Compound, Symmetry, System, Functional, Work function [eV]
HfZr2N3 (001) surface, Immm, film thickness 9.6 Å, optB86b-vdW, 3.11
CoAgAl2 (110) surface, P4/mmm, film thickness 8.1 Å, LDA, 4.74
MoGeSi, I4mm, "(100) surface, 4.9 Å film", GGA-PBE, 4.78
Tl2BiSbSe4 (010) surface, C2/m, film thickness 6.3 Å, GGA-PBEsol, 4.27